When orthorhombic C1 O5 Sb1 Ti1 [Cmcm] is calculated with r²SCAN+U+rVV10, the enthalpy of formation is -1.96 eV/atom. When tetragonal Al1 O6 Sr1 Ti1 Y1 [P4$_2$/n] is calculated with r2SCAN, the enthalpy of formation is -3.50 eV/atom. We ran r2SCAN on monoclinic Au1 Ge1 N1 [P2$_1$/m] and found that its enthalpy of formation is -0.03 eV/atom. We ran r2SCAN on Fe3Co4B3 [P63mc] and found that its enthalpy of formation is -0.16 eV/atom.